DFT results

harmonic transition-state theory on RPBE//rev-vdW-DF2 gives dissociation of adsorbed O$_{2}$ into 2 adsorbed O on Ru(10$\bar{1}$5) precovered with 2.4 N,N'-dimethylacetamidinate per nm² (1.69 nm² cell, Me-amd: N,N'-dimethylacetamidinate) (remark: any barrier to entering the layer is left out) a log10 of the reaction probability per collision from the gas (300 °C, if the layer doesn't block it) of 0.0.